{"formula": "CoV2S4", "sg": "C2/m", "xc": "PBEsol+DMFT", "calculated Eg [eV]": 0.0}
{"formula": "Ga3Cu3SiSe8", "sg": "P-4", "case": "substitutional Mn impurity at the Cu site (MnCu) (site 2 of 2), 1 in 6", "xc": "r2SCAN+rVV10", "remark": "doubtful: the moment doesn't fit the electron count, so bands are partly filled on this k-mesh", "total spin moment ms of the cell [μ_B]": 4.222, "maximum site-projected spin moment [μ_B]": 4.108}
{"formula": "Mg2Pt3Al", "sg": "Cmmm", "xc": "DFT (PBEsol)", "volume [A^3/atom]": 15}
{"formula": "Mn4AlSnC2 (manganese aluminum tin carbide)", "sg": "P-6m2", "xc": "DFT (r2SCAN)", "remark": "not the ground state; doubtful", "incompressibility [GPa]": 104}
{"formula": "Cu4ZnCdGe2Se8", "sg": "Amm2", "xc": "DFT (r2SCAN)", "Cd–neighbour distance averaged over the 4 closest atoms [angstrom]": 2.641}
{"formula": "VMo3Se7Te", "sg": "Cm", "xc": "HSEsol", "near-Fermi-level density of states (DOS, window half-width ≈ 0.4 eV) [states/eV per atom]": 0.321}
{"formula": "Fe2Co2Al7 intermetallic", "sg": "C2/m", "xc": "PBEsol+SOC", "net spin moment [Bohr magnetons per atom]": 0.2}
{"formula": "Y2Pt6Si (yttrium platinum silicide)", "sg": "C2/m", "case": "(100) facet, 9.3 Å film", "xc": "DFT (r2SCAN)", "average nearest-neighbor distance ⟨dNN⟩ [angstrom]": 2.519, "slab thickness between the outermost nuclei [angstrom]": 7.338, "minimum distance between any two atoms [angstrom]": 2.373}